low-density amorphous InGaZnO4 (5.24 g/cm³), O atom (bonded to 2 In and 2 Ga; 3.19 Å from the defect) at an O vacancy (charge +2; the missing O was bonded to 1 In and 2 Ga; nearest metals Ga at 1.9 Å, Ga at 2.2 Å, In at 2.7 Å, Ga at 3.2 Å and Zn at 3.5 Å) by HSE06 on r2SCAN geometries (remark: such values missed their lab check; a learned potential made the glass) -> ¹⁷O quadrupole coupling C_Q (eQV_zz/h) 2.98 MHz